Ru(0001) with one hcp-bound O atom per four top-layer Ru atoms (2×2 periodicity), surface Ru atom (bonded to 9 Ru, and to N of the adsorbate; 1.2 Å below the adsorbate-free surface's top heavy atom) beside intact adsorbed BuNH2, θ = 0.99 nm⁻² | PBEsol ΔSCF on r2SCAN+rVV10 geometries (remark: its lab check passed, but had no case like this) | Ru 3d5/2 core-level binding energy relative to E_F (calibrated against one experimental peak): 279.75 eV | Ru 3d5/2 relative binding energy (substrate line set to zero): -0.25 eV